Computed values

4H-silicon carbide (No. 186), Si_C-F_i complex, 4H polytype, charge 0, spin 1/2, on the hexagonal site of C, about Cs symmetry, nucleus: C with 4 Si at 1.86 to 1.90 Å, 3.17 Å from the atom with the most spin
functional: DD-PBE0 on HSE06 geometries
remark: this charge is never the stable one
isotropic ¹³C hyperfine coupling constant: 19.1 MHz
axial component b of the carbon-13 hyperfine tensor (A∥ = a + 2b): 6.26 MHz
spin-up minus spin-down electron count in the atom's Voronoi cell: 0.060 electrons

cubic diamond (carbon), Be_C-Sn_C complex, charge -1, spin 1/2, about C3v symmetry, nucleus: C with 4 C at 1.52 to 1.57 Å and 1 Be at 2.06 Å, 2.06 Å from the atom with the most spin, mean of 3 alike
functional: HSE06
isotropic ¹³C hyperfine coupling constant: 22.2 MHz
axial component b of the carbon-13 hyperfine tensor (A∥ = a + 2b): 2.16 MHz
spin-up minus spin-down electron count in the atom's Voronoi cell: 0.023 electrons
atomic s spin population ρs (PAW sphere): 0.003 electrons
local p-channel spin population (PAW-sphere projection): 0.003 electrons